DFT results

When Sr(OH)F [P1] is calculated with r²SCAN+rVV10, the theoretical least direct gap is 5.54 eV.
When Eu2IBrF2 [P4/nmm] is calculated with r²SCAN+rVV10, the theoretical least direct gap is 1.36 eV.